[RPBE ΔSCF on r2SCAN+rVV10 geometries] Mo(110)-(2×1) with 0.5 ML of O in threefold hollow sites, C atom (bonded to H and 2 C, and to Mo of the surface) of intact adsorbed (benzene)(1,3-cyclohexadiene)ruthenium, adsorbed at an areal density of 0.89/nm² (remark: not checked against measurements; partly dissociated, with a bond stretched by over 18%; at best metastable, as a reacted form is lower): core-level C 1s binding-energy shift (relative to C bonded to H, 2 C and Ru in gaseous Ru(C6H6)(chd), 1.41, 1.42 and 2.24 Å from its heavy neighbours, after adding the adsorbate-free surface's work function) = -1.34 eV
[DFT (r2SCAN)] amorphous 4:1:1 indium-gallium-zinc oxide, O atom (bonded to 2 In and 2 Ga; 2.62 Å from the defect) at an O vacancy holding one H (charge -1; as H on metal; the missing O was bonded to 2 In and 2 Ga; nearest metals Ga at 1.8 Å, Ga at 2.2 Å, In at 2.3 Å, In at 2.3 Å and Ga at 3.4 Å) (remark: not checked against measurements; a learned potential made the glass; the structure isn't a minimum in HSE06; it may ionize in a larger cell; metals trap two of the electrons, and in HSE06 such forms are almost never as stable as charge +1; without the cell's charged background, about 0.2 eV higher per unit of positive charge; with the core hole its sign may differ): O 1s BE shift (initial state only) vs. mean O BE of the defect-free film = 0.40 eV, O 1s BE shift (initial state only, same atom, defective minus pristine) = 0.00 eV
[DFT (r2SCAN)] amorphous 2:2:1 indium-gallium-zinc oxide, O atom (bonded to 1 In, 2 Ga and 1 Zn; 2.40 Å from the defect) at interstitial H (charge -1; as H on metal; nearest metals Ga at 1.8 Å, Zn at 1.9 Å, In at 2.0 Å, Ga at 3.3 Å and Zn at 3.7 Å) (remark: not checked against measurements; a learned potential made the glass; usually not the lowest form at this charge; without the cell's charged background, about 0.2 eV higher per unit of positive charge; with the core hole its sign may differ): O 1s BE shift (initial state only) vs. mean O BE of the defect-free film = -0.17 eV, O 1s BE shift (initial state only, same atom, defective minus pristine) = -0.09 eV
[DFT (PBEsol)] Ruddlesden-Popper form of Ca3Sn2O7, SG Cmc21, stress = 0, ideal RP axes a ≤ b: a-axis lattice constant = 3.989 angstrom, unit-cell dimension b = 3.989 angstrom, unit cell parameter c = 19.569 angstrom, Vf.u. = 155.62 Å3